non-crystalline InGaZnO4 formed by cooling at 3 kelvin per picosecond, O atom (bonded to 1 In, 2 Ga and 1 Zn; 3.24 Å from the defect) at interstitial H (charge -1; as H on metal; nearest metals Zn at 1.7 Å, Zn at 1.9 Å, In at 2.2 Å, Ga at 2.7 Å and Ga at 3.1 Å)
functional: DFT (r2SCAN)
remark: such values missed their lab check; a learned potential made the glass; usually not the lowest form at this charge; includes a lasting rearrangement of the glass
¹⁷O C_Q: 2.82 MHz
asymmetry parameter η of the electric field gradient tensor: 0.59